Simulation summary

We ran DFT (r2SCAN) on diffusion of the interstitial O along the coincidence interface of tetragonal MoSi2(110) with N-terminated wurtzite AlN(000-1) (coincidence-site match of 4:9 surface cells, θ = 0.1°, AlN strain -2.8%, -3.1%) (remark: this method missed its lab check; an idealized interface) and found that its segregation energy relative to the same defect in bulk MoSi2 (negative = favourable) is -4.56 eV.
We ran DFT (r2SCAN) on diffusion of the Mo self-interstitial along the coincidence interface of tetragonal MoSi2(110) with Ru(0001) (7:19 surface unit cells, twist angle 4.2°, in-plane strain in Ru of 1.6% and 1.3%) (remark: this method missed its lab check; an idealized interface; metastable, as the host can rebuild around the defect; the defect's lowest form includes an antisite, and might come apart) and found that its segregation energy relative to the same defect in bulk MoSi2 (negative = favourable) is -3.67 eV.
We ran DFT (r2SCAN) on diffusion of the interstitial N along the coincidence interface of tetragonal MoSi2(110) with β-Si3N4(0001) (coincidence-site match of 3:1 surface cells, θ = 29.9°, Si3N4 strain 3.1%, 2.8%) (remark: this method missed its lab check; an idealized interface) and found that its segregation energy relative to the same defect in bulk MoSi2 (negative = favourable) is -4.54 eV.
We ran RPBE on diffusion of the pair of substitutional Ta and a vacancy on Si sites along the (114)[1-10] symmetric tilt grain boundary in C11b MoSi2 (remark: not checked against measurements; may be too low, as the bulk's cell is small) and found that its segregation energy relative to the same defect in bulk MoSi2 (negative = favourable) is -3.69 eV.
When diffusion of the pair of substitutional Sb and a vacancy on Si sites along the coincidence interface of tetragonal MoSi2(110) with Ti-terminated TiN(111) (coincidence-site match of 4:9 surface cells, θ = 0.1°, TiN strain 0.9%, 0.6%) is calculated with DFT (r2SCAN) (remark: this method missed its lab check; an idealized interface), the segregation energy relative to the same defect in bulk MoSi2 (negative = favourable) is -1.31 eV.